D03 triiron silicide, (110) surface plane by RPBE (remark: on (110), next to Fe) -> E_ads(dissociated H2O, adjacent fragments, RPBE) -0.50 eV
InAg8 (space group #139) by r2SCAN -> average energy of a set of vacancies 0.69 eV
TmNbSi (space group P4/nmm) by r2SCAN -> shear modulus 54 GPa, Young's modulus 139 GPa
Cd2Si2SbP3 (space group #5) by r²SCAN+rVV10 -> formation energy per atom -0.16 eV atom⁻¹
ordered Sn0.125Ge0.875 (space group #215), point defect Al_i by r2SCAN -> binding energy (BE) of one additional Al atom -2.75 eV, voltage on addition of one Al atom -0.92 V, lattice volume expansion due to a single aluminum interstitial 26.3 Å³, Al-induced change in net cell magnetic moment (one atom added) 0.00 μ_B
ThY5N6 (space group #12) by r2SCAN -> magnetization M 0.00 μB per atom
K2CO3 (space group P63/mmc), (10-10) surface by r2SCAN -> surface formation energy 0.35 J/m^2
ReTiB (space group #63) by r²SCAN+rVV10 -> theoretical density 11.65 g/cc, E_compound − E_competing phases 4 meV per atom, cohesive energy per atom 7.18 eV atom⁻¹, density of states at the Fermi energy 0.28 per eV per atom
La16Si23CO72 (space group Cm) by r2SCAN -> computed E_gap 4.54 eV
PtK2As2Se6 (space group #147) by HSE06 -> computed minimum direct band gap 1.72 eV
Cd2Au4Na (space group #139), (111) surface plane by r2SCAN -> surface formation energy 0.78 J/m^2
platinum(IV) sulfide (PtS2) (space group #164), (0001) surface plane by r²SCAN+rVV10 -> ionization potential 5.99 eV